First-principles data

Compound	Case	Theory	Remark	Portion of the band attributable to the stated motion [%]
hydroxylated m-HfO₂(1̄11) with 2.3 terminal and 2.3 bridging OH groups per nm²	band of the Hf-O stretch of OH bonded to two Hf (mixed with the skeletal bend at Hf bonded to three Br and three O; one mode per cell) at the reacting site after the step O-H* + HfBr4 → O-HfBr3* + HBr, cell covering 1.3 square nanometres	r2SCAN+rVV10	the product may have lower forms; less sure, as it couples to atoms that were held	44
α-cristobalite SiO2(101) with 4.9 single silanols per nm²	band of the Zr-Cl stretch of Cl bonded to Zr (mixed with the skeletal bend at Hf bonded to five O; one mode per cell) at the reacting site after the step Hf-O-H* + ZrCl4 → Hf-O-ZrCl3* + HCl (earlier: HfCl4 binds at O-H and loses Cl as HCl, then H2O replaces the grafted group's Cl with OH, releasing HCl (three times)), 1.6 nm² cell	r2SCAN+rVV10	the product may have lower forms; less sure, as it couples to atoms that were held	51